r2SCAN+rVV10//rev-vdW-DF2 run on Al(CH3CH(CH2)CH3)2Cp adsorbed on Al/Cu-terminated η2-CuAl(001) (axes b < c < a) (remark: the same calculation in rev-vdW-DF2 missed its lab check on binding energies; an adsorbate's ring lies on the surface, and has nearly left its metal) finished: harmonic Gibbs free energy of adsorption at 10 Pa and 200 °C = -0.24 eV, harmonic Gibbs free energy of adsorption at 10 Pa and 300 °C = 0.10 eV, harmonic Gibbs free energy of adsorption at 10 Pa and 400 °C = 0.44 eV